DFT results

- W2SeTe3 in P3m1, #156: LDA mean atomic volume 23 Å³/atom
- Ni3Au2CuSn6 in P-3m1, #164: PET-OMat-S (machine-learned potential) mean atomic volume 19 Å³/atom
- SrSnO2S in P4/mmm: PBEsol (remark: doubtful) electronic density of states near the Fermi level (within about 0.2 eV) 0.063 states/eV per atom
- Ti4Co7Ge3Si3 in R3m, #160, -2% biaxial strain in the (0001) plane: r2SCAN calculated band gap 0.0 eV
- La3YO6 in R-3, #148: SCAN (remark: doubtful: it includes the strain energy of another functional's geometry) formation energy -3.8 eV atom⁻¹
- AlYO3 in P3m1, #156: PBE+D3(BJ) hole conductivity effective mass (directional harmonic mean) 1.332 m_0
- Ga4Sb3P in P-43m, #215: PBEsol electronic density of states near the Fermi level (within about 0.2 eV) 0.020 states/eV per atom, G_Hill 34.12 GPa, Young's modulus E in the Hill approximation 85.48 GPa, single-crystal elastic constant C11 90.39 GPa, single-crystal elastic constant C12 41.16 GPa, single-crystal elastic constant C44 42.47 GPa
- InGa2Sb3Te9, 2D form: revTPSS (remark: doubtful: it includes the strain energy of another functional's geometry) formation energy -0.1 eV atom⁻¹
- In2GaPAs2 in P-4m2, #115: PET-MAD-S 1.6+D3(BJ) (machine-learned potential) lowest optical phonon frequency at Γ (imaginary shown as negative) 42.37 cm^-1
- HfC in Fm-3m, #225, on the lattice of TiC: PBEsol (remark: without LO-TO splitting) maximum zone-center phonon frequency (no LO-TO splitting) 650 cm^-1
- Pb2TiSnO6 in P4/mmm, #123, on the lattice of Ca2TiSnO6: optB86b-vdW calculated band gap 1.8 eV
- SnSiO4 in P21/c: PBEsol calculated band gap 2.1 eV
- PtNi3GeSi3 in Pm, +1% biaxial strain in the (010) plane: PBE electronic density of states near the Fermi level (within about 0.2 eV) 0.321 states/eV per atom, E(ε) − E(0) 1.589 meV per atom, mean in-plane stress σ_∥ (positive = tensile) 1.895 GPa
- Au2Si in P63/mmc: PET-OMAD-S (machine-learned potential) (remark: doubtful: it relaxed to a cell whose proportions differ from the given one's by over 8%) mean atomic volume 16 Å³/atom
- W2MoN3 in P-6m2, #187: LAK electronic density of states near the Fermi level (within about 0.2 eV) 0.538 states/eV per atom
- KAgCl2 in Cm, #8: HSE06@PBE calculated direct gap E_g,dir 3.550 eV